Computed values

Task: estimate the PBEsol on HSE06 geometries result for the Va_{As}–B_{Ga} pair in zinc-blende GaAs in No. 216 (charge 0, spin 1/2, about Cs symmetry, nucleus: As with 4 Ga at 2.44 to 2.50 Å, 6.59 Å from the atom with the most spin, mean of 2 alike) (remark: this charge is never the stable one).
Answer: ⁷⁵As NQCC -22.3 MHz and spin density integrated over the atom's Voronoi cell 0.007 electrons